When IrWO5 (space group I4mm) is calculated with optB88-vdW+U (remark: doubtful: a missing or small moment may come from starting with too little spin, or none), the magnetic moment per atom is 0.0 μB per atom.